Within GAM, neutral O in an interstitial position (O(i)) in Sc-Ga compound Sc3Ga (space group Pm-3m, cubic) (32-atom cell, Sc-rich) (remark: doubtful: it includes the strain energy of another functional's geometry) is found to have a defect formation enthalpy ΔHf of -5.25 eV.